Task: estimate the DFT (PBEsol) result for the band of the Si-O stretch of OH bonded to Si (mixed with the motion of the slab's own bonds; bend of OH bonded to Si; the higher in wavenumber of 2 such; 6 modes per cell) at the reacting site before the step O-MoOCl3* + NH3 → O-MoOCl2(NH2)* + HCl (earlier: MoOCl4 binds at O-H and loses Cl as HCl) on α-cristobalite SiO2(101) with 4.9 single silanols per nm² (1.6 nm² cell).
Answer: mean internuclear distance r of the bonds taking part in the stretch 1.630 Å

Task: estimate the B3LYP-D4/C-PCM result for the SiO2 cluster model SiF3-OSiH3 in the intermediate state of its Si–O bond-breaking reaction with HF in water (no further explicit waters, etchant at 1 mol/L, associative path; at this point: adduct).
Answer: d(Si–O) for the bond to the leaving group 1.937 Å

Q: What does G0W0@ωB97X-D3(BJ)//ωB97X-D3(BJ) give for gaseous IrO2 (name: iridium dioxide) (remark: not checked against measurements)?
A: The ionization energy of occupied level 7, counted from the highest, degenerate levels grouped is 16.4 eV, the ionization energy of occupied level 8, counted from the highest, degenerate levels grouped is 16.7 eV, the ionization energy of occupied level 9, counted from the highest, degenerate levels grouped is 28.6 eV and the ionization energy of occupied level 10, counted from the highest, degenerate levels grouped is 31.0 eV.

Q: What does DFT (r2SCAN) give for an H atom (of a hydroxyl; nearest O at 0.968 and 2.10 Å; its O has Zn at 1.98 Å (which has 4 O), In at 2.17 Å (6 O)) at interstitial H (charge -1; as a hydroxyl; nearest metals Zn at 2.4 Å, In at 2.7 Å, In at 3.1 Å, Ga at 3.1 Å and Ga at 3.2 Å) in a-In–Ga–Zn–O with cation ratio In:Ga:Zn = 4:1:1 (remark: such values missed their lab check, which had only other elements; a learned potential made the glass; it may ionize in a larger cell; metals trap two of the electrons, and in HSE06 such forms are almost never as stable as charge +1; includes a lasting rearrangement of the glass)?
A: The ²H quadrupolar coupling constant (C_Q) is 0.298 MHz and the asymmetry parameter of the nuclear quadrupole interaction is 0.04.

Task: estimate the hybrid DFT (HSE06) result for a substitutional W impurity (W_C) in C [Fd-3m, cubic] (total magnetization (μB): 0 for q = -2, 1 for q = -3) (remark: an unsure charge correction; such barriers missed their lab check, and real ones can be far lower).
Answer: classical barrier for electron capture at charge state -2 (configuration-coordinate diagram) 0.09 eV and ΔE_b for e⁻ capture (Marcus), initial charge state -2 0.07 eV

Q: What does DFT (r2SCAN) give for AlSb (F-43m) with Si on 3.12% of the Sb sites (5.4×10²⁰ cm⁻³) (periodic array of neutral dopants, at the undoped r2SCAN+rVV10 lattice) (remark: the same calculation in HSE06 missed its lab check)?
A: The relative spin-orbit correction to the hole conductivity mass (host bands held rigid, equal hole density) is 23 %.

Task: estimate the hybrid DFT (HSE06) result for a F interstitial next to Mn substituting for Ga (F_i–Mn_Ga) in GaN (charge -1, spin 2, about Cs symmetry, nucleus: N with 1 Mn at 1.95 Å and 3 Ga at 1.95 to 1.96 Å, 1.95 Å from the atom with the most spin).
Answer: a_iso(¹⁴N) -3.35 MHz, dipolar hyperfine coupling T of ¹⁴N (A∥ = A_iso + 2T) -0.73 MHz, ¹⁴N quadrupole coupling constant e²qQ/h -0.32 MHz, nuclear quadrupole coupling asymmetry η 0.26, N↑ − N↓ in the atom's Voronoi cell -0.014 electrons and s-projected spin magnetization within the atom's PAW sphere -0.005 electrons

Task: estimate the harmonic transition-state theory on RPBE//rev-vdW-DF2 result for *CH3CH2I → *C2H5 + *I on Rh(111) predosed with chlorine to 6.0 atoms nm⁻² (surface cell area 1.01 nm²).
Answer: log10(k_f/s⁻¹) at 200 °C 0.5, log10(k_f/s⁻¹) at 300 °C 2.6, log10(k_f/s⁻¹) at 400 °C 4.0 and log10 of the backward rate constant in site⁻¹ s⁻¹ at 300 °C and unit coverages -0.1

Task: estimate the rev-vdW-DF2 result for subsurface Cl_i in NiAl(100) (Al termination) (energetically most favourable site 2.15–4.3 Å into the slab, at 1.5 Cl atoms per square nanometre) (remark: a host atom moved far off its site; metastable, as a structure with a displaced host atom lies over 1 eV lower).
Answer: maximal displacement magnitude among host atoms 1.39 Å and elastic energy of the host crystal 3.87 eV

Task: estimate the DFT (r2SCAN) result for a Ga atom (bonded to 4 O; 3.87 Å from the defect) at an O vacancy with one H 2.5 Å away (charge -1; as H on metal; the missing O was bonded to 1 Ga and 2 Zn; the metals nearest to the vacant site are Zn at 1.3 Å, Ga at 1.7 Å, Ga at 2.8 Å, Zn at 2.9 Å and Zn at 3.4 Å) in a-In–Ga–Zn–O with cation ratio In:Ga:Zn = 1:3:6 (remark: not checked against measurements; a learned potential made the glass; metals trap two of the electrons, and in HSE06 such forms are almost never as stable as charge +1; without the cell's charged background, about 0.2 eV higher per unit of positive charge; with the core hole its sign may differ).
Answer: initial-state Ga 1s core-level shift (CLS) from the mean Ga binding energy in the defect-free film 0.26 eV and initial-state Ga 1s core-level binding energy shift relative to the same atom in the defect-free structure -0.09 eV

Q: What does PBEsol ΔSCF on r2SCAN+rVV10 geometries give for a Cl atom (in Cl3Zr; bonded to Zr; accepting an H bond from N; one of 3 alike) of the adsorbed product of the step N-H* + ZrCl4 → N-ZrCl3* + HCl on NH/TiN(111) (1 ML, bulk-continuation N sites) (1.08 nm⁻² coverage) (remark: its lab check passed, but had no case like this; an idealized termination; the product may have lower forms)?
A: The Cl 2p3/2 core-level binding energy (CLBE, Fermi-level reference, aligned to one measured peak) is 198.47 eV.

Q: What does hybrid DFT (HSE06) give for Ge substituting for Al next to C substituting for O (Ge_Al–C_O) in sapphire (Al2O3) (lowest formation energy configuration for each q) (remark: the supercell may bias an open shell's anisotropy; not checked against measurements)?
A: The formation enthalpy change ΔH_f of the defect (q = +1, E_F = E_VBM) at -1.5% hydrostatic volumetric strain is 166 meV, the formation enthalpy change ΔH_f of the defect (q = +1, E_F = E_VBM) at +1.5% hydrostatic volumetric strain is -161 meV, the change in defect formation energy at -2% biaxial strain in the (001) plane for charge state +1, with the Fermi level at the VBM is 362 meV, the change in defect formation energy at +2% biaxial strain in the (001) plane for charge state +1, with the Fermi level at the VBM is -164 meV, the strain-induced shift in formation energy for the lowest-energy defect orientation, uniaxial stress along [100], -1% strain, q = +1, E_F = E_VBM is 51 meV and the strain-induced shift in formation energy for the lowest-energy defect orientation, uniaxial stress along [100], +1% strain, q = +1, E_F = E_VBM is -39 meV.

Q: What does DFT (r2SCAN) give for ZrO2:(Ge,Ce) in the polar Pca2₁ phase, on 3.12% and 3.12% of cation sites respectively (relaxed lattice parameters and positions (zero stress), one Zr30GeCeO64 SQS, no configurational averaging) (remark: not checked against measurements)?
A: The lattice parameter a is 5.305 Å, the b is 5.075 Å and the lattice parameter c is 5.105 Å.

Task: estimate the PBEsol on HSE06 geometries result for Fe substituting for Si (Fe_Si) in 3C-CSi [F-43m, cubic] (3C polytype, charge +2, spin 1, about Td symmetry, nucleus: Si with 4 C at 1.88 to 1.90 Å, 6.17 Å from the atom with the most spin, mean of 12 alike) (remark: may be spin-contaminated; the isotropic part lacks core polarization).
Answer: A_iso(²⁹Si) -0.44 MHz and axial spin-dipolar term b of the ²⁹Si A-tensor (A∥ = a_iso + 2b) -0.14 MHz

Task: estimate the r2SCAN ΔSCF result for a H interstitial next to Sc substituting for Al (H_i–Sc_Al) in AlN (charge +1, atom: Sc with 4 N at 2.03 to 2.13 Å, part of the defect) (remark: such values missed their lab check, which had only other elements).
Answer: Sc 2p core-level binding energy shift relative to substitutional Sc on the Al site in charge state 0 1.13 eV, Sc 2p initial-state CLS vs. Sc_Al (q = 0) 1.19 eV and final-state relaxation contribution to the Sc 2p BE shift (reference: Sc on the Al sublattice at charge 0) -0.06 eV

Q: What does ωB97X-D3(BJ) give for the gas-phase protolysis GaH2(C2H5) + H2 → GaH3 + C2H6?
A: The entropy change from separated reactants to the transition state on the singlet potential energy surface at 298 K and 1 bar is -119.4 J/(mol K) and the ZPE contribution to ΔH‡ relative to the separated reactants on the singlet surface is 13.5 kJ mol⁻¹.

Q: What does r2SCAN+rVV10//rev-vdW-DF2 give for the reaction Ti(N(CH3)2)2Cl2* → Ti(N(CH3)2)2Cl* + Cl* on Al-terminated Al3Ti(110) precovered with 8.6 Cl per nm² (surface cell area 1.4 nm²) (remark: the same calculation in rev-vdW-DF2 missed its lab check on clean surfaces' barriers; the surface itself rearranges; the layer rearranges into a higher form than its reference, and a lower one may exist; may include a further rebuilding of the surface; the layer is metastable; only an estimate, as no saddle converged)?
A: The energy barrier for the surface reaction from the adsorbed initial state is 1.58 eV and the saddle-point energy with respect to the gaseous reactant is 0.90 eV.

Q: What does ωB97M-V/SMD//B3LYP-D4 give for aqueous etching of the Si-Si bond of an edge Si(OH)F-Si on a ten-atom silicon cage capped with H (a cluster model of a (100) silicon face) by neutral HF with H3O⁺ (associative route in 1 M pre-associated etchant with 3 extra explicit solvent waters) (remark: this method missed its lab check; in ωB97M-V/SMD it lies below a neighboring minimum, so is no barrier from that side)?
A: The Gibbs energy ΔG of transition state 3 (involving 2 hydrogen transfers) at 25 °C referenced to the reactants at infinite separation is 69.7 kJ mol⁻¹.

Task: estimate the ωB97X-D3(BJ) result for the reactant complex of the gas-phase ligand exchange NiH(tmeda)Cl + AlH3 → NiH2(tmeda) + AlH2Cl (triplet; tmeda: tetramethylethylenediamine).
Answer: length of the additional Ni-Al bond between the two reactants 2.51 Å, bond order (Mayer) of the additional Ni···Al bonding interaction between the reactants 0.42, length of the additional H-Al bond between the two reactants 1.71 Å, bond order (Mayer) of the additional H···Al bonding interaction between the reactants 0.55, Σq_Hirshfeld (atoms of reactant 1) 0.19 e and net spin population on the first reactant fragment 1.86

Task: estimate the r2SCAN+rVV10 on rescaled rev-vdW-DF2 geometries result for the Cu(110) slab with a single Ir-for-Cu substitution at 3.7 Å depth (remark: the same calculation in rev-vdW-DF2 missed its lab check on pure metals).
Answer: ΔE_sub (Ir from Ir(s), Cu to Cu(s)) 0.18 eV

Q: What does HSE06 on r2SCAN geometries give for a Ga atom (bonded to 4 O; 3.98 Å from the defect) at interstitial H (charge +1; as a hydroxyl; nearest metals In at 2.7 Å, In at 2.8 Å, Zn at 2.9 Å, Zn at 2.9 Å and Ga at 3.1 Å) in amorphous In-Ga-Zn oxide (In:Ga:Zn = 1:1:2) (remark: such values missed their lab check; a learned potential made the glass)?
A: The ⁷¹Ga NMR quadrupolar coupling parameter C_Q is -13.0 MHz.

Q: What does HSE06 on r2SCAN geometries give for an O atom (bonded to 3 Ga; 3.57 Å from the defect) at an O vacancy holding one H (charge -1; as H on metal; the missing O was bonded to 3 Ga; nearest metals Ga at 2.0 Å, Ga at 2.0 Å, Ga at 2.6 Å, Ga at 2.7 Å and Ga at 3.0 Å) in amorphous Ga2O3 (remark: such values missed their lab check; a learned potential made the glass; metals trap two of the electrons)?
A: The ¹⁷O quadrupolar coupling constant C_Q is 5.45 MHz.

Q: What does HSE06 on r2SCAN geometries give for an O atom (bonded to 3 Ga; 3.00 Å from the defect) at interstitial H (charge +1; as a hydroxyl; nearest metals Ga at 2.5 Å, Ga at 2.5 Å, Ga at 2.8 Å, Ga at 2.8 Å and In at 3.0 Å) in amorphous In-Ga-Zn oxide (In:Ga:Zn = 1:4:1) (remark: such values missed their lab check; a learned potential made the glass)?
A: The ¹⁷O quadrupolar coupling constant C_Q is -4.98 MHz.

Task: estimate the hybrid DFT (HSE06) result for N substituting for O next to Al substituting for Hf (N_O–Al_Hf) in ferroelectric orthorhombic HfO2 (charge +1, spin 1/2, on the O site with 3 Hf at a mean 2.10 Å, about C1 symmetry, nucleus: Hf with 6 O at 2.03 to 2.20 Å and 1 N at 2.34 Å, 2.34 Å from the atom with the most spin) (remark: the electron may be partly the host's own).
Answer: N↑ − N↓ in the atom's Voronoi cell -0.009 electrons, p contribution to the site's PAW-sphere spin magnetisation -0.001 electrons and integrated d spin density inside the atomic PAW sphere -0.008 electrons

Task: estimate the PW6B95-D3(BJ)//ωB97X-D3(BJ) result for the protolytic elimination of HCl from Ru(OH)Cl3 + H2O to form Ru(OH)2Cl2 in the gas phase (remark: the same calculation in ωB97M-V missed its lab check on transition metals' reaction enthalpies).
Answer: Δ_rH(298 K) 18.5 kJ mol⁻¹

Q: What does DFT (r2SCAN) give for a regular As–As bond carrying 2 additional F atoms, near the Al2O3/As-terminated In0.5Ga0.5As(001) interface (In0.5Ga0.5As side of interface 2 with Al2O3 (lower In0.5Ga0.5As(001) face, As-terminated), distance 1.2 Å) (remark: one site in one model; the passivant doesn't stay bonded at the defect; includes a wider rearrangement of the stack; the same calculation in HSE06 missed its lab check)?
A: The Fermi level position above the In0.5Ga0.5As VBM where the stable charge state changes between -1 and -2 is 0.15 eV.

Q: What does HSE06 on r2SCAN geometries give for a Ga atom (bonded to 4 O at 1.83 to 1.87 Å) (the 3rd highest in coupling of 3 such) in amorphous Ga-Zn oxide (Ga:Zn = 1:2) (defect-free, quenched sample 5) (remark: such values missed their lab check; a learned potential made the glass; the sign means little, as η is near 1)?
A: The ⁷¹Ga NMR quadrupolar coupling parameter C_Q is -9.0 MHz.

Task: estimate the DFT (PBEsol) result for perovskite SrTiO3 with 2 Ba for Sr and 2 Hf for Ti in 8 formula units (one quasi-random cell, stress-free, space group Cc, pseudocubic axes a ≤ b ≤ c, single domain at 0 K and fixed strain) (remark: the same calculation in r2SCAN+rVV10 missed its lab check; the cell is polar, so this may be a frozen ferroelectric's response; omits the quantum motion that keeps real SrTiO3 non-polar).
Answer: lowest principal static dielectric constant 41.5, intermediate principal static relative permittivity 83.4 and largest eigenvalue of the static dielectric tensor 84.6

Task: estimate the r2SCAN-D4//rev-vdW-DF2 result for gaseous AlC6H16N in the saturated vapor over solid Al2(NiPr2)2H4 (molecular crystal, SG C2/c, 2 f.u./primitive cell) (remark: the same calculation in rev-vdW-DF2 missed its lab check on differences between like compounds; melting and decomposition are ignored; this method overstates metal-organics' vapor pressures, on average over tenfold).
Answer: gas-phase mole fraction at the 1 Torr saturation temperature 4.1e-06

Task: estimate the ωB97M-V/SMD//B3LYP-D4 result for the aqueous cleavage of the Si-C bond of SiF3-CH=CH2 (a cluster model of a low-k film, as made or after a plasma) by acid hydrolysis with H3O⁺ (associative pathway, 3 additional explicit waters, etchant concentration 1 mol/L) (remark: this method missed its lab check; probably too high, as the hydronium must stay beside the bond).
Answer: gas-phase electronic component of the free-energy barrier at 25 °C 138.9 kJ mol⁻¹, continuum solvation correction ΔΔG_solv to the free-energy barrier at 25 °C -53.9 kJ mol⁻¹, contribution of the zero-point energy change to the free energy of activation at 25 °C 2.3 kJ mol⁻¹, thermal enthalpy contribution to ΔG‡ at 25 °C -6.9 kJ mol⁻¹ and −TΔS contribution to ΔG‡ at 25 °C 67.9 kJ mol⁻¹

Task: estimate the HSE06 on HSE06+D3(BJ) geometries result for an O atom (bonded to 2 Hf at 2.15 to 2.22 Å with an angle of 96°; 0.0 Å from the defect's centre; 1.2 Å into the amorphous HfO2 from the interface) at an O dangling bond (backed by two Hf) (charge 0; spin moment 1 μB; 1.2 Å into the amorphous HfO2 from the interface) in a stack of amorphous HfO2 on monolayer MoS2 (remark: one small model of the interface).
Answer: q_O (IAO, ground state) -0.50 e

Task: estimate the hybrid DFT (HSE06) result for Br migration by the interstitial mechanism in zinc-blende ZnS [F-43m] (path: the lowest for long-range travel, charge +1) (remark: not checked against measurements).
Answer: E_m 0.87 eV, migration volume (positive if pressure raises the barrier) -1.4 Å^3, dE_m/dε for in-plane biaxial strain, (001) plane (ε > 0 in tension, min. over orientations) -25 meV/%, dE_m/dε for in-plane biaxial strain, (001) plane (ε > 0 in tension, max. over orientations) 67 meV/%, smallest signed change in migration barrier per unit tensile strain over all orientations, uniaxial stress along [110] -15 meV/% and max. dE_m/dε over orientations (uniaxial stress ∥ [110], tensile ε > 0) 40 meV/%